CdCl2-type cobalt chloride by r2SCAN+rVV10 → net magnetic moment μ 1.00 μ_B/atom
RuRhCo intermetallic (#107), (1 0 0) facet, 9.2 Å thick film by r2SCAN meta-GGA (remark: doubtful) → net magnetic moment μ 0.82 μ_B/atom
SrMnRhGe2 (strontium manganese rhodium germanide), (100)-cut slab, about 8 Å thick, with iron in place of the outermost manganese by DFT (PBEsol) → net magnetic moment μ 0.45 μ_B/atom
Mg2CuF8 (C2/m) by DFT (PBEsol) → net magnetic moment μ 0.09 μ_B/atom
CsRbNiCl5 (cesium rubidium nickel chloride) (#44) by SOGGA → net magnetic moment μ 0.12 μ_B/atom
GdAu2Si2 (gadolinium gold silicide) (#139), (1 0 0) facet, 8.5 Å thick film by BEEF-vdW → net magnetic moment μ 1.41 μ_B/atom
vanadium ditelluride (#160), 2D sheet, 4-layer slab by DFT-LDA → net magnetic moment μ 0.21 μ_B/atom
Fe3Co2Ni2 (R3m), (11-20) surface, 4.9 Å film by DFT (PBEsol) → net magnetic moment μ 1.87 μ_B/atom
Fe5Sn intermetallic (#164) by HSE06 hybrid DFT → net magnetic moment μ 2.35 μ_B/atom
L21 ZrCo2Al by r2SCAN meta-GGA → net magnetic moment μ 0.25 μ_B/atom; vs experimental value: saturation moment per atom = 0.15 μB (L2_1)
BaSr3V2O8 (barium strontium vanadium oxide) (#38) by HSE06 hybrid DFT → net magnetic moment μ 0.14 μ_B/atom
Mn2Pd3 intermetallic (#139) by TM (remark: not the ground state) → net magnetic moment μ 1.82 μ_B/atom
ThCr2Si2-type ErFe2Ge2 by r2SCAN meta-GGA → net magnetic moment μ 1.47 μ_B/atom
CaMnFeSi2 (calcium manganese iron silicide) (#119), (1 0 0) facet, 7.7 Å thick film by r2SCAN meta-GGA → net magnetic moment μ 1.01 μ_B/atom
FeNi5As (P4/mmm) by DFT (PBEsol) → net magnetic moment μ 0.68 μ_B/atom
TbAgTe2 (P-421m), (100) surface, 6.9 Å film by DFT-LDA (remark: not the ground state) → net magnetic moment μ 1.50 μ_B/atom
NiNbO4 (nickel niobium oxide) (#109) by DFT (PBEsol) → net magnetic moment μ 0.17 μ_B/atom
thortveitite-type manganese pyroarsenate, (1 1 0) facet, 5.2 Å thick film by HSE12 (remark: not the ground state) → net magnetic moment μ 0.91 μ_B/atom
RbCrVCl6, (11-20) film, about 9 Å thick by SOGGA → net magnetic moment μ 0.67 μ_B/atom
CoNi2 intermetallic, (001)-cut slab, about 10 Å thick, with ruthenium in place of the outermost nickel by DFT (PBEsol) → net magnetic moment μ 1.16 μ_B/atom
NiCu5 intermetallic (#164), (11-20) facet, 6.3 Å thick film by HSE06 hybrid DFT → net magnetic moment μ 0.14 μ_B/atom
YTiGe (yttrium titanium germanide) (#139) by r2SCAN meta-GGA → net magnetic moment μ 0.61 μ_B/atom
rutile-type chromium dioxide, (1 0 0) facet, 11.0 Å thick film by vdW-DF-cx → net magnetic moment μ 0.67 μ_B/atom
PuOs2Si2 (plutonium osmium silicide) (#139) by DFT (PBEsol) → net magnetic moment μ 0.99 μ_B/atom